| crystal | system | method | remark | result |
|---|---|---|---|---|
| Si | Se–N defect pair (Se(Si)–N(Si)), charge +1, C3v symmetry, local vibrational mode: the only one, 2-fold degenerate | HSE06 at r2SCAN's lattice | - | harmonic wavenumber for a supercell of 64 lattice sites 698 cm^-1 |
| bare α-quartz SiO2(0001), closed by siloxane bridges | band of the Hf-O stretch of O bonded to Hf and Si (mixed with the Si-O stretch of O bonded to Hf and Si; one mode per cell) at the reacting site after the step Hf(NEtMe)4 → Hf(NEtMe)3* + NEtMe*, cell area 1.4 nm² | r2SCAN+rVV10 | such values missed their lab check in r2SCAN+rVV10; the product may have lower forms | band position (harmonic approximation) 924 cm^-1; ω_harm (D in place of H) 925 cm^-1 |
| a-Si3N4 with 4.3 NH2 sites/nm² and 4.3 NH sites/nm² | band of the antisymmetric N-H stretch of NH2 bonded to Si (the lower in wavenumber of 2 such; 2 modes per cell), cell area 1.2 nm² | rev-vdW-DF2 | such values missed their lab check in r2SCAN+rVV10; one small patch, and a learned potential made the glass | intensity-weighted harmonic frequency ΣI_iω_i/ΣI_i 3458 cm^-1 |
| monoclinic HfO2 | B at the Hf position (B(Hf)), charge 0, C1 symmetry, local vibrational mode: the highest of 3, mainly a stretch of O-B | DFT (r2SCAN) | its lab check passed, but had no case like this | harmonic wavenumber ν̃ 1288 cm^-1; harmonic local-mode frequency with boron-10 substituted for the defect's boron-11 atom 1334 cm^-1; harmonic wavenumber after ¹⁶O → ¹⁸O isotopic substitution of one oxygen atom 1.36 Å from the defect's boron 1275 cm^-1 |
| hydroxyl-covered (0001) face of alpha-Al2O3 with 15.3 bridged OH groups/nm² | band of the O-H stretch of OH bonded to two Al (the higher in wavenumber of 2 such; 3 modes per cell) at the reacting site before the step O-H* + SiMe3Cl → O-SiMe3* + HCl, cell area 1.4 nm² | DFT-PBEsol | such values missed their lab check in r2SCAN+rVV10 | intensity-weighted harmonic frequency ΣI_iω_i/ΣI_i 3757 cm^-1 |